[ωB97X-D3(BJ)] gaseous RuCl2(CO)⁺, quartet, cation of: carbonyldichlororuthenium (remark: a ground state's spin is unsure): Hirshfeld charge on Ru = 0.74 e, Hirshfeld charge on each Cl atom = 0.00 e, Hirshfeld (stockholder) charge of bound CO = 0.25 e, Hirshfeld spin density on Ru = 2.19, integrated spin density on each Cl atom (Hirshfeld partitioning) = 0.39, Hirshfeld spin population of the CO ligand = 0.03